{"formula": "CrCuO₄", "sg": "#63", "xc": "GGA-PBEsol", "volume per atom [Å³/atom]": 11.5}